First-principles data

## InGaZnO4 (amorphous, quench rate = 270 K/ps), Ga atom (bonded to 4 O at 1.80 to 1.94 Å), defect-free, quenched sample 3
LAK on r2SCAN geometries results
remark: such values missed their lab check; a learned potential made the glass
⁷¹Ga QCC (C_Q): 20.7 MHz